First-principles data

* Ir5Mn (P2/m), (10-1) slab, terminated by half a plane of Mn, with Ir beneath: DFT (r2SCAN) E_vac − E_F 4.81 eV
* La2O2S3Sn (Pnma), (001) slab, terminated by half a plane of La4S6, with Sn beneath, from the bulk band edges: DFT (r2SCAN) EA 2.84 eV
* cation-ordered rock-salt Li3NbO4, Co atom occupying a Li lattice site (Co(Li)), at the chemical potential limit most favorable to the defect: r²SCAN with HSE06 band edges (remark: further charges may be stable) formation energy with the Fermi level at midgap -0.10 eV
* PSSe3Y (P-1), Y self-interstitial (Y(i)): r²SCAN+rVV10 with HSE06 band edges (remark: further charges may be stable) transition level ε(+3/+1) measured from the VBM 0.66 eV, transition level ε(+3/+1) measured down from the CBM 1.49 eV, transition level ε(+1/0) measured from the VBM 1.81 eV, transition level ε(+1/0) measured down from the CBM 0.34 eV